Simulation summary

[r2SCAN meta-GGA] Y3AgGa3 (C2/m, monoclinic), neutral Ga vacancy (VGa), Ga-rich: E_form = 1.89 eV
[r2SCAN meta-GGA] La5Si3(101) surface (C2/m, monoclinic): surface formation energy = 0.84 J/m^2
[r2SCAN meta-GGA] Ta3Mo4 (I4/mmm), (110) surface: surface formation energy = 2.94 J/m^2
[r2SCAN+rVV10] MnNbSe5 (P21/m): ΔEf = -0.74 eV/atom
[r2SCAN+U] La16MgNi7Ir8O48 (P-1, triclinic): ΔEf = -2.53 eV/atom
[HSE06, as a correction to r2SCAN+rVV10] Rb2Cd3SnP4 (P-3m1), (02-21) surface: IP (HSE06, most stable facet) = 3.75 eV, HSE06 electron affinity = 2.77 eV
[r2SCAN meta-GGA] ZrNi2Si3 (I4/mmm): magnetization M = 0.00 μB/atom
[r2SCAN+rVV10] Y3Pd2Ag3(113) surface (Cmcm, orthorhombic): surface formation energy = 1.39 J/m^2